First-principles data

[TM] Hg2Cd4SeTe5 in No. 156, arsenic dopant on a tellurium site (site 5 of 5), substitution level 1/15 (remark: doubtful: it includes the strain energy of another functional's geometry): substitution energy = 1.02 eV
[EAM (force field)] CuNi3Co2 in No. 164: lowest optical phonon at the zone centre (negative if imaginary) = 117.1 cm⁻¹
[r²SCAN+SOC] InPd3Ba2 in No. 166, neutral indium-on-barium antisite, relative to the pure elements, supercell of 24 atoms (remark: doubtful: it includes the strain energy of another functional's geometry): formation energy = 0.06 eV
[HSE06 hybrid DFT] Mo2ZrB4(100) in No. 71, thickness t = 7.8 Å: work function = 4.34 eV
[DFT-LDA] CoMoTiHf(110) in No. 216, thickness t = 6.6 Å: calculated band gap = 0.00 eV
[DFT (PBEsol)] Al5Ir4Nb in No. 123, cadmium dopant on an aluminum site (site 3 of 3), substitution level 1/20: density of states within about 0.4 eV of the Fermi level = 0.258 states/eV per atom
[HSE06 hybrid DFT] YScPt4Al2 in P-6m2, neutral Al vacancy, 32-atom cell: density of states within about 0.4 eV of the Fermi level = 0.414 states/eV per atom
[r2SCAN meta-GGA] Pd7V5(100) in No. 12, thickness t = 12.2 Å (remark: doubtful: the cells may be in different spin or electronic states, so their differences needn't come from the stated change): density of states within about 0.2 eV of the Fermi level = 1.064 states/eV per atom
[HSE06 hybrid DFT] Au2AgAl in P4/mmm, (110) surface, 6.6 Å film (remark: doubtful): density of states within about 0.2 eV of the Fermi level = 0.235 states/eV per atom
[DFT-LDA] ZrSn2SSe5 in Cm (remark: doubtful: it includes the strain energy of another functional's geometry): formation energy = -0.65 eV/atom
[EAM (force field)] ordered Zr0.5Ti0.5Pd3 in No. 194: bulk modulus = 149 GPa
[DFT-LDA] Sn4Ti6Y(10-11) in No. 166, thickness t = 14.5 Å (remark: doubtful: it includes the strain energy of another functional's geometry): surface energy = 1.76 J/m2
[rMS-RPBEl] Ni3CuRhTa in No. 160: volume = 12.1 Å³/atom
[r2SCAN meta-GGA] V2S3 (vanadium(III) sulfide) in No. 2: density of states within about 0.4 eV of the Fermi level = 0.439 states/eV per atom, spin polarisation near the Fermi level = 93.52 %, largest spin moment on one atom = 1.961 μB
[DFT (PBEsol)] enargite-type Cu3SbS4, hafnium dopant on an antimony site, substitution level 1/4: density of states within about 0.4 eV of the Fermi level = 0.354 states/eV per atom
[DFT (PBEsol)] Hf2Pt2S3Se5 in P3m1, neutral Pt vacancy (next to 6 Se), 48-atom cell, from the pure elements (remark: doubtful: it includes the strain energy of another functional's geometry): formation energy = 3.07 eV
[r²SCAN+rVV10] CaGe2P2 in No. 166: lattice constant a = 3.811 Å, lattice constant c = 24.35 Å
[r2SCAN meta-GGA] V2MnNi3Ga2 in Pn-3m: reflectance at 589 nm = 55.86 %, refractive index at 589 nm = 4.672, extinction coefficient at 589 nm = 3.188, refractive index at 193 nm = 1.471, extinction coefficient at 193 nm = 1.827
[HSE06 hybrid DFT] SnRu in No. 65: density of states within about 0.4 eV of the Fermi level = 0.451 states/eV per atom, spin polarisation near the Fermi level = -41.29 %, largest spin moment on one atom = 0.749 μB
[r2SCAN meta-GGA] SnIn2Ag2 in No. 127: formation energy = 0.09 eV/atom
[MS-B86bl] AlIn4PSb4 in No. 119: volume = 32.4 Å³/atom
[DFT (PBEsol)] MnAl (manganese aluminum), film, in (100) orientation,, ~8 Å thick, indexed on the ordered crystal's axes, outermost Al replaced by Sn: net magnetic moment = 1.22 μB/atom
[TASK] ordered Sc0.5In0.5N in No. 26: mean electron effective mass = 0.37 m_e
[r2SCAN meta-GGA] CrCo5 in Amm2, (010) surface, 4.9 Å film (remark: doubtful: it includes the strain energy of another functional's geometry): surface energy = 2.62 J/m2